| formula | symmetry | theory | average energy of a set of vacancies [eV] |
|---|---|---|---|
| trigonal FeCo3Al2 | P-3m1, trigonal | r²SCAN | 1.66 |